crystal  case  functional  result
polar orthorhombic (Pca21) Hf0.5Zr0.5O2 with Na on 6.25% of the cation sites and compensating vacancies on 4.69% of the O sites  stress-free, one quasi-random Hf15Zr15Na2O61 cell  r2SCAN+rVV10  cell volume per cation 33.64 Å^3; mean polar shift of the anions from ideal fluorite positions 0.225 Å
wurtzite-structure AlN containing 16.7 at.% zinc and 16.7 at.% hafnium relative to total cations  (0001) film at -3% biaxial strain, one quasi-random Al32Zn8Hf8N48 cell, lowest unconstrained path found for polarization reversal in 48 formula units  r2SCAN+rVV10  transition-state cell volume normalized per cation site 22.31 Å^3; axial ratio c/a of the saddle-point configuration 1.701; theoretical bandgap (at the transition state) 2.45 eV
layered hexagonal (held flat) AlN with Li on 12.5% of the cation sites and Ta on 12.5% of the cation sites  stress-free, one quasi-random Al36Li6Ta6N48 cell  r2SCAN+rVV10  cell volume per cation 20.55 Å^3; lattice constant ratio (c/a) 1.264
antipolar orthorhombic (Pbca) ZrO2 with Ce on 6.25% of the cation sites  clamped to the polar phase's (001) plane at +3% biaxial strain, in its own lowest orientation, one quasi-random Zr30Ce2O64 cell  r2SCAN+rVV10  cell volume per cation 35.20 Å^3; mean in-plane stress (tensile positive) 10.6 GPa